First-principles data

We ran rVV10 on Sc$_{3}$LaI$_{4}$Br$_{4}$ (Cm) (remark: doubtful: the cell and its end members may not have kept one structure) and found that its energy of mixing from ScIBr and LaIBr in the P21/m structure is 21.61 meV/atom.